Computed values

| formula | symmetry | functional | remark | energy relative to the composition-weighted average of Li₃CeBi₂ and Li₃LaBi₂ in their P3̄m1 forms [meV atom⁻¹] |
|---|---|---|---|---|
| Bi₄CeLaLi₆ | C2/m, monoclinic | DFT (r2SCAN) | doubtful: it includes the strain energy of another functional's geometry | -0.213 |